Simulation summary

compound; symmetry; theory; remark; directionally averaged hole effective mass (harmonic mean) [m0]
Lu7InO12; Pm; DFT (LDA); doubtful; 2.211